| formula | space group | theory | average volume per atom [Å3/atom] |
|---|---|---|---|
| copper magnesium oxide Cu2MgO4 | Imma | r²SCAN | 9.9 |
| TcO2F | Imma | r²SCAN | 13.8 |
| Na3Ce3PaS8 | R-3m | r2SCAN+rVV10 | 25.9 |
| NaLa2CoO6 | P21/c | r2SCAN+U | 12.4 |